Simulation summary

| Formula | Symmetry | Case | Theory | Remark | ΔE$_{sub}$ [eV] |
|---|---|---|---|---|---|
| Sc$_{3}$In$_{2}$N$_{5}$ | Immm | Ti at the Sc position (site 1 of 2), 1 in 9 | LDA | - | 1.2 |
| NbC | F$\bar{4}$3m | Al at the Nb position, 1 in 16 | LDA | doubtful: it includes the strain energy of another functional's geometry | 0.8 |
| HfTiS$_{4}$ | Pc | Cl at the S position (site 4 of 4), 1 in 16 | MACE-MPA-0 (machine-learned potential) | - | -0.8 |
| TaWSi$_{2}$C$_{4}$ | P3m1 | B at the C position (next to 3 Si and 1 Ta), 1 in 16 | PBE | - | 1.2 |
| Pt$_{3}$Bi$_{2}$S$_{2}$ | I2$_{1}$3 | Br at the S position, 1 in 8 | TPSS | doubtful: it includes the strain energy of another functional's geometry | 1.0 |
| TiSnS2Se2 | P3m1 | Bi substituting for Sn, 1 in 4 | optB88-vdW | doubtful: it includes the strain energy of another functional's geometry | 1.0 |
| RhAl3 | P4/mmm | Ni substituting for Rh, 1 in 8 | SevenNet-0 (machine-learned potential) | - | 1.0 |
| CuZnO$_{2}$ | P3m1 | N at the O position (next to 3 Cu and 1 Zn), 1 in 18 | PBEsol | - | 2.7 |
| HfTa$_{3}$C$_{4}$ | R$\bar{3}$m | N at the C position (next to 2 Hf and 4 Ta), under +3% of biaxial strain in the (111) plane, 1 in 16 | PBE | - | -1.0 |
| CoNi$_{3}$Si$_{8}$ | Cmmm | As at the Si position (next to 2 Co, 2 Ni and 6 Si), 1 in 16 | LDA | - | 1.1 |
| MoSSe | P$\bar{6}$m2 | As at the Se position, 1 in 8 | rVV10 | - | 1.5 |
| Ge$_{3}$Si$_{3}$N$_{8}$ | Cc | Ga at the Ge position (site 1 of 3), 1 in 6 | PBEsol | - | 1.0 |
| Al$_{2}$H$_{3}$P$_{3}$O$_{9}$ | P6$_{3}$/m | Cl at the O position (2-fold site), 1 in 18 | RPBE | doubtful: it includes the strain energy of another functional's geometry | 4.5 |
| CSi$_{7}$ | P$\bar{4}$m2 | P at the C position, 1 in 4 | PBEsol | doubtful | -2.1 |
| Ge3Si5 | P3m1 | P substituting for Ge (site 3 of 3), 1 in 12 | revPBE | - | 0.4 |
| chalcopyrite CuGaSe$_{2}$ | - | Mg at the Cu position, under -1.6% of biaxial strain in the (001) plane, 1 in 8 | PBEsol | - | -0.5 |
| WMoO$_{6}$ | P4mm | Nb at the W position, 1 in 4 | PBEsol | - | 0.0 |
| WMoS$_{2}$Se$_{2}$ | P$\bar{6}$m2 | As at the S position, 1 in 8 | MACE-MPA-0+D3(BJ) (machine-learned potential) | - | 1.7 |
| HfZrSe$_{2}$Te$_{2}$ | P$\bar{3}$m1 | Nb at the Hf position, 1 in 4 | r2SCAN+D3(BJ) | - | 1.5 |
| W$_{2}$S$_{3}$Te | P3m1 | As at the S position (site 3 of 3), 1 in 12 | rev-vdW-DF2 | - | 1.8 |
| IrPdGe | P4/nmm | Bi at the Ge position, 1 in 8 | optB88-vdW | doubtful: it includes the strain energy of another functional's geometry | 1.3 |
| In$_{4}$AlN$_{2}$Sb$_{3}$ | Cm | Te at the Sb position (next to 4 In), 1 in 9 | r²SCAN | doubtful: it includes the strain energy of another functional's geometry | -0.7 |
| zinc-blende GaN | F$\bar{4}$3m | As at the N position, 1 in 27 | r²SCAN | - | 3.5 |
| Sn$_{2}$Si$_{4}$C$_{5}$Ge | Pm | Bi at the Sn position (4-fold site), 1 in 4 | r²SCAN | - | 0.9 |